crystal & space group & system & theory & remark & total magnetic moment per cell [Bohr magnetons] & highest spin moment of any atom [Bohr magnetons] \\
\hline
Sc$_{4}$CdZnO$_{8}$ & No. 216 & Cd$_{Sc}^{0}$, calculated in a cell of 28 atoms & AM05+U & doubtful: the moment doesn't fit the electron count, so bands are partly filled on this k-mesh & 0.828 & 0.135 \\
copper selenophosphate & No. 31 & Fe$_{Cu}$ (site 2 of 2), substitution level 1/12 & r²SCAN & - & 3 & 2.988 \\